{"compound": "CaMn2NAs", "space_group": "Cmcm", "system": "neutral Mn-on-As antisite, 30-atom cell, from the pure elements", "method": "hybrid DFT (HSE06)", "remark": "doubtful: it includes the strain energy of another functional's geometry", "formation enthalpy [eV]": 5.03}
{"compound": "RhTe6Cl3", "space_group": "R-3c", "system": "neutral Cl interstitial, 40-atom cell, from the pure elements", "method": "r2SCAN+rVV10", "formation enthalpy [eV]": 0.04}
{"compound": "Si4GeSn3", "space_group": "#146", "system": "neutral Sn antisite on the Ge site, 32-atom cell, μi = μi(pure element)", "method": "SCAN", "remark": "doubtful: it includes the strain energy of another functional's geometry", "formation enthalpy [eV]": -0.07}
{"compound": "HfTi5C3", "space_group": "C2/m", "system": "neutral Ti vacancy (site 3 of 4), 36-atom cell, from the pure elements", "method": "r2SCAN+D3(BJ)-ATM", "formation enthalpy [eV]": 5.22}
{"compound": "Mg4Pd3", "space_group": "R-3", "system": "neutral Mg vacancy (next to 2 Mg and 6 Pd), 28-atom cell, Pd-rich", "method": "DFT (r2SCAN)", "formation enthalpy [eV]": -0.91}
{"compound": "VTiZr2S8", "space_group": "#164", "system": "neutral H interstitial, 36-atom cell, μi = μi(pure element)", "method": "DFT (r2SCAN)", "remark": "doubtful: it includes the strain energy of another functional's geometry", "formation enthalpy [eV]": 1.35}
{"compound": "Al6Ru5", "space_group": "#12", "system": "neutral Ru vacancy (site 3 of 3), aluminum-rich, 33 atoms/cell", "method": "r2SCAN+D3(BJ)-ATM", "formation enthalpy [eV]": 0.32}
{"compound": "Laves phase Bi2Rb", "system": "neutral Ar interstitial, bismuth-rich, 24 atoms/cell", "method": "optB88-vdW", "remark": "doubtful: it includes the strain energy of another functional's geometry", "formation enthalpy [eV]": 2.58}